HSEsol gives the (0 0 1) CoPSe surface (space group P213) (thickness t = 13.8 Å) a theoretical electronic band gap of 1.09 eV.